HfMo2S6, nanosheet / PBEsol / mean distance to the nearest neighbour 2.432 Å / height between the outermost atoms 3.097 Å / lattice constant a 5.673 Å / mean distance from Mo to its 6 nearest neighbours 2.427 Å
S4SeZn5 (R3m, No. 160), (11-20) surface plane, slab thickness = 5.7 Å / PBEsol / mean distance to the nearest neighbour 2.278 Å / distance between the film's outermost nuclei 4.374 Å / shortest distance between two atoms 2.236 Å
Nb (Im-3m), (110) surface, 9.4 Å film / PBE / mean distance to the nearest neighbour 2.766 Å / distance between the film's outermost nuclei 6.801 Å / shortest distance between two atoms 2.766 Å
SSeSn2 (Pmc21, No. 26), nanosheet, layer count 1 / rev-vdW-DF2 / mean distance to the nearest neighbour 2.655 Å / height between the outermost atoms 2.874 Å / lattice constant a 4.158 Å / lattice constant b 4.329 Å
Al4AsP3 (Cm, No. 8), (010) surface plane, slab thickness = 9.8 Å / PBEsol / mean distance to the nearest neighbour 2.358 Å / distance between the film's outermost nuclei 8.442 Å / shortest distance between two atoms 2.319 Å
SSe3W2 (C2/m, No. 12), nanosheet, 2 layers thick / PBE+D3(BJ) / mean distance to the nearest neighbour 2.472 Å / height between the outermost atoms 9.862 Å / mean spacing of the layers 6.396 Å
Ca2CuO3 (Immm, No. 71), (001) surface plane, slab thickness = 18.1 Å / PBEsol / mean distance to the nearest neighbour 2.049 Å / distance between the film's outermost nuclei 15.91 Å / shortest distance between two atoms 1.890 Å
F12MnSb2 (P-1, No. 2), nanosheet, 2 layers thick / r2SCAN+rVV10 / mean distance to the nearest neighbour 1.909 Å / height between the outermost atoms 15.55 Å / mean spacing of the layers 8.160 Å
CoFeNi2 (Pmm2, No. 25), (110) surface plane, slab thickness = 6.1 Å / PBE / mean distance to the nearest neighbour 2.448 Å / distance between the film's outermost nuclei 4.089 Å / shortest distance between two atoms 2.418 Å
MoN2Ta (P-3m1, No. 164), (10-10) surface plane, slab thickness = 9.9 Å / PBEsol / mean distance to the nearest neighbour 2.128 Å / distance between the film's outermost nuclei 8.710 Å / shortest distance between two atoms 2.086 Å
chalcopyrite CdGeAs2 (I-42d), (110) surface, 4.2 Å film / PBEsol / mean distance to the nearest neighbour 2.420 Å / distance between the film's outermost nuclei 3.218 Å / shortest distance between two atoms 2.360 Å
MnP-type AsRu, (001) surface plane, slab thickness = 9.5 Å / r2SCAN / mean distance to the nearest neighbour 2.446 Å / distance between the film's outermost nuclei 8.631 Å / shortest distance between two atoms 2.411 Å
B27 SiTi, (010) surface plane, slab thickness = 3.6 Å / PBEsol / mean distance to the nearest neighbour 2.475 Å / distance between the film's outermost nuclei 2.104 Å / shortest distance between two atoms 2.390 Å
Mo2Nb (Fmmm, No. 69), (100) surface plane, slab thickness = 4.8 Å / PBEsol / mean distance to the nearest neighbour 2.518 Å / distance between the film's outermost nuclei 3.011 Å / shortest distance between two atoms 2.467 Å
TiMo5 (P2/m), (100) surface, 8.3 Å film / PBE / mean distance to the nearest neighbour 2.585 Å / distance between the film's outermost nuclei 6.866 Å / shortest distance between two atoms 2.459 Å
CdO (F-43m, No. 216), (110) surface plane, slab thickness = 10.9 Å / PBE / mean distance to the nearest neighbour 2.182 Å / distance between the film's outermost nuclei 9.143 Å / shortest distance between two atoms 2.108 Å
BaTl2 (P63/mmc, No. 194), (10-10) surface plane, slab thickness = 9.1 Å / PBEsol / mean distance to the nearest neighbour 3.292 Å / distance between the film's outermost nuclei 7.944 Å / shortest distance between two atoms 3.166 Å
Ga2N5Sc3 (I4/mmm, No. 139), (110) surface plane, slab thickness = 4.4 Å / PBEsol / mean distance to the nearest neighbour 2.096 Å / distance between the film's outermost nuclei 2.206 Å / shortest distance between two atoms 2.021 Å
Bi2O2Se (I4/mmm, No. 139), (101) surface plane, slab thickness = 7.5 Å / PBE / mean distance to the nearest neighbour 2.321 Å / distance between the film's outermost nuclei 5.862 Å / shortest distance between two atoms 2.162 Å
Pt3S2Se4 (C2/m, No. 12), (010) surface plane, slab thickness = 5.6 Å / PBEsol / mean distance to the nearest neighbour 2.385 Å / distance between the film's outermost nuclei 3.458 Å / shortest distance between two atoms 2.284 Å
CsCl-type ClRb, (110) surface plane, slab thickness = 13.7 Å / PBEsol / mean distance to the nearest neighbour 3.338 Å / distance between the film's outermost nuclei 10.97 Å / shortest distance between two atoms 3.318 Å
Hf2S6Ti (C2/m, No. 12), nanosheet, layer count 1 / PBE+D3(BJ) / mean distance to the nearest neighbour 2.480 Å / height between the outermost atoms 2.970 Å / lattice constant a 3.548 Å / lattice constant b 18.40 Å
CN4Ti4V (Immm, No. 71), (001) surface plane, slab thickness = 14.9 Å / PBEsol / mean distance to the nearest neighbour 2.054 Å / distance between the film's outermost nuclei 13.31 Å / shortest distance between two atoms 1.952 Å
CoFe2Mn2 (C2/m, No. 12), (100) surface plane, slab thickness = 5.7 Å / PBEsol / mean distance to the nearest neighbour 2.391 Å / distance between the film's outermost nuclei 4.632 Å / shortest distance between two atoms 2.386 Å
GaO3Sc (R3c, No. 161), (11-20) surface plane, slab thickness = 5.2 Å / PBEsol / mean distance to the nearest neighbour 1.927 Å / distance between the film's outermost nuclei 4.351 Å / shortest distance between two atoms 1.833 Å
NiPtSi2 (Pmc21, No. 26), (010) surface plane, slab thickness = 17.3 Å / PBEsol / mean distance to the nearest neighbour 2.316 Å / distance between the film's outermost nuclei 16.02 Å / shortest distance between two atoms 2.263 Å
AlAs6Ga4In (Cm, No. 8), (010) surface plane, slab thickness = 18.2 Å / PBEsol / mean distance to the nearest neighbour 2.454 Å / distance between the film's outermost nuclei 17.03 Å / shortest distance between two atoms 2.417 Å
AsMo (I41md, No. 109), (110) surface plane, slab thickness = 7.1 Å / PBEsol / mean distance to the nearest neighbour 2.450 Å / distance between the film's outermost nuclei 6.005 Å / shortest distance between two atoms 2.378 Å
AlCoNiRu (F-43m, No. 216), (110) surface plane, slab thickness = 4.1 Å / PBEsol / mean distance to the nearest neighbour 2.435 Å / distance between the film's outermost nuclei 2.541 Å / shortest distance between two atoms 2.403 Å
AuGa2 (Fm-3m, No. 225), (110) surface plane, slab thickness = 11.0 Å / PBE / mean distance to the nearest neighbour 2.680 Å / distance between the film's outermost nuclei 9.087 Å / shortest distance between two atoms 2.649 Å
N2OSi2 (Cmc21, No. 36), (010) surface plane, slab thickness = 5.5 Å / PBEsol / mean distance to the nearest neighbour 1.636 Å / distance between the film's outermost nuclei 4.232 Å / shortest distance between two atoms 1.613 Å
O4TaV (Cmmm, No. 65), (010) surface plane, slab thickness = 13.5 Å / PBE / mean distance to the nearest neighbour 1.969 Å / distance between the film's outermost nuclei 12.80 Å / shortest distance between two atoms 1.915 Å